{"formula": "a-HfO2 on monolayer WSe2", "case": "W atom (bonded to 5 Se at 2.47 to 2.54 Å; 3.0 Å from the defect's centre; 2.9 Å into the monolayer WSe2 from the other interface) at a Se vacancy with added 2 F (charge -2; 1.2 Å into the monolayer WSe2 from the interface) in a stack", "xc": "PBEsol ΔSCF on HSE06+D3(BJ) geometries", "remark": "atoms' shifts narrowly missed their lab check; one small model of the interface", "W 4f binding energy shift with respect to the same atom without the defect [eV]": -1.17, "W 4f core-level shift in the initial-state approximation, with respect to the same atom in the absence of the defect [eV]": -1.11, "screening part of the defect-induced W 4f core-level shift (same atom, with vs. without the defect) [eV]": -0.06}